Calculated properties

MgNiRh (Imma) was studied in DFT (r2SCAN), where its ρλ along the worst axis equals 12.1 ×10⁻¹⁶ Ω m².
Within r2SCAN+rVV10, Bi2GaMg3 (C2/m) is found to have a ρλ along the worst axis of 35.1 ×10⁻¹⁶ Ω m².
FePd14Al (P4/mmm) was studied in DFT (r2SCAN), where its ρλ along the worst axis equals 10.9 ×10⁻¹⁶ Ω m² and its transport spin polarization equals 19 %.
B2Pt2Rh3 (C2/m) was studied in DFT (r2SCAN), where its ρλ along the worst axis equals 15.7 ×10⁻¹⁶ Ω m² and its transport spin polarization equals 9 %.
Within DFT (r2SCAN), Al4HfNi2Y (Amm2) is found to have a ρλ along the worst axis of 70.9 ×10⁻¹⁶ Ω m².
Within DFT (r2SCAN), covellite CuS (P63/mmc) is found to have a ρλ along the worst axis of 113 ×10⁻¹⁶ Ω m².
Within DFT (r2SCAN), ScSnY (P4/nmm) is found to have a ρλ along the worst axis of 34.3 ×10⁻¹⁶ Ω m².
Sr2MgRh2 (P4/mbm) was studied in DFT (r2SCAN), where its ρλ along the worst axis equals 63.6 ×10⁻¹⁶ Ω m².
Within DFT (r2SCAN), dhcp aluminium (P63/mmc) is found to have a ρλ along the worst axis of 6.14 ×10⁻¹⁶ Ω m².
MgIr4ZnGa2 (P4/mmm) was studied in DFT (r2SCAN), where its ρλ along the worst axis equals 13.6 ×10⁻¹⁶ Ω m².
Cu2Sb2Y (Cmcm) was studied in DFT (r2SCAN), where its ρλ along the worst axis equals 99.2 ×10⁻¹⁶ Ω m².
Fe2Ni8Si (C2/m) was studied in DFT (r2SCAN), where its ρλ along the worst axis equals 12.6 ×10⁻¹⁶ Ω m² and its transport spin polarization equals 71 %.
Within DFT (r2SCAN), CuHfSi (Pnma) is found to have a ρλ along the worst axis of 23.2 ×10⁻¹⁶ Ω m².
Within DFT (r2SCAN), CoGa2Ti (Cmcm) is found to have a ρλ along the worst axis of 22.3 ×10⁻¹⁶ Ω m².
CoGa (C2/m) was studied in DFT (r2SCAN), where its ρλ along the worst axis equals 60.9 ×10⁻¹⁶ Ω m².
Within DFT (r2SCAN), AuSrZn11 (C2/m) is found to have a ρλ along the worst axis of 15.6 ×10⁻¹⁶ Ω m².